According to r2SCAN+rVV10, quasi-harmonic to first order, CaGeSe2 (Pm, #6) has a r2SCAN thermal pressure coefficient at 300 K of 1.53 MPa/K and a r2SCAN-calculated mean Grüneisen constant at 300 K of 0.97.
At the r2SCAN+rVV10, quasi-harmonic to first order level, CsDyCdTe3 (Cmcm, #63) shows a r2SCAN thermal pressure coefficient at 300 K of 1.27 MPa/K, a r2SCAN-calculated mean Grüneisen constant at 300 K of 1.15 and an average linear CTE at 300 K (r2SCAN) of 20.6 10⁻⁶/K.